Computed values

Task: estimate the r²SCAN result for the (131) surface of Sc2ZrN3 (C2/m).
Answer: surface energy 1.47 J/m2

Task: estimate the r²SCAN result for the (401) surface of SnSe5 (C2/m) (remark: may be polar).
Answer: surface energy 0.13 J/m2